DFT results

AM05 gives trigonal ZrMo3CN3 [P3m1] a computed bandgap energy of 0.00 eV. r²SCAN predicts that cubic FrCsBaSrF6 [F-43m] has an orientationally averaged electronic relative permittivity ε_r,∞ of 2.202, an orientationally averaged refractive index in the long-wavelength limit of 1.484 and a birefringence Δn (n_e − n_o) of 0.000. HSE03 predicts that tetragonal NiZn8 [I4/mmm] has an average volume per atom of 14.0 Å^3/atom. LDA gives tetragonal Sc2TiGaO [P4/mmm] a density of states within about 0.2 eV of the Fermi energy of 0.779 states/eV per atom and a largest on-site spin moment of 0.000 μ_B. GGA-PBEsol gives orthorhombic MgSn3Se4 [Cmmm] an average volume per atom of 25.0 Å^3/atom. LDA predicts that tetragonal CuAg2SnSe4 [I-4] has a density of states within about 0.2 eV of the Fermi energy of 0.553 states/eV per atom. GGA-PBEsol predicts that Ga3AlSbP3 [Pm] has a lowest optical-branch frequency at the BZ center (negative for an imaginary mode) of 33.53 cm-1. r2SCAN+rVV10 predicts that tetragonal ZnSeO4 [I4_1/a] (remark: without LO-TO splitting) has a highest optical phonon frequency at Γ of 841 cm-1. r2SCAN+D3(BJ)-ATM+SOC predicts that rhombohedral BeCdZn2Te4 [R3m] has a directionally averaged hole effective mass (harmonic mean) of 0.264 m₀. r2SCAN+D3(BJ) gives trigonal TiSnPtS6 [P3m1] a directionally averaged hole effective mass (harmonic mean) of 1.459 m₀. PET-MAD-S 1.6 (machine-learned potential) predicts that trigonal Hg3SSe2 [P31m] has an average volume per atom of 28.5 Å^3/atom. rVV10 gives rhombohedral Bi2Se3 [R-3m] (uniaxial [0001] strain of -1.5%) a lowest optical-branch frequency at the BZ center (negative for an imaginary mode) of 40.57 cm-1. GGA-PBEsol predicts that tetragonal Mg2ScZrAu2Cu2 [P-4m2] (remark: without LO-TO splitting) has a highest optical phonon frequency at Γ of 278 cm-1. HSE predicts that rhombohedral Li2NbPO6 [R-3] has a computed min. direct gap of 4.942 eV. HSE06+D3 predicts that triclinic IBrCl2 [P-1] (at a pressure of 2 GPa) has a computed bandgap energy of 2.45 eV. GGA-PBEsol gives tetragonal MgHf2Zn [P4mm] a computed bandgap energy of 0.00 eV. r²SCAN predicts that tetragonal CdIn2Te4 [I4/m] has a lowest optical-branch frequency at the BZ center (negative for an imaginary mode) of 46.22 cm-1. HSE predicts that RbK2LaBr6 [R3] has an average volume per atom of 42.7 Å^3/atom. r²SCAN gives CaPbF6 [Fm-3m] (at 4 GPa) (remark: without LO-TO splitting) a highest optical phonon frequency at Γ of 632 cm-1. r2SCAN+SOC gives cubic Zr6PdIn [Pm-3] an enthalpy of formation of -0.30 eV per atom. r²SCAN predicts that tetragonal scheelite BiVO4 (-2% isotropic strain within the (001) plane) has a lowest optical-branch frequency at the BZ center (negative for an imaginary mode) of 69.08 cm-1, an orientationally averaged electronic relative permittivity ε_r,∞ of 6.449, an orientationally averaged refractive index in the long-wavelength limit of 2.540 and a birefringence Δn (n_e − n_o) of -0.213. When unstrained BiVO4 (phase not stated) is measured, the refractive index is 2.45 (at 670 nm, mean index). PET-OMat-S+D3(BJ) (machine-learned potential) predicts that rhombohedral In2Sb2S3Se3 [R3m] (+1% isotropic strain within the (0001) plane) has an average volume per atom of 24.5 Å^3/atom. r2SCAN+D4 predicts that tetragonal Fr2KSbH2F4 [I4/mmm] (remark: without LO-TO splitting) has a highest optical phonon frequency at Γ of 1198 cm-1. BEEF-vdW gives ZrPt4Sn [F-43m] an enthalpy of formation of -0.50 eV per atom.